When Cd2SeTe3Zn2 (space group R3m, No. 160) is calculated with DFT-PBEsol, the ΔEf is -0.40 eV atom⁻¹. When Pb2Zn2BiSbF2 (space group P4mm) is calculated with DFT-PBEsol, the ΔEf is -0.79 eV atom⁻¹.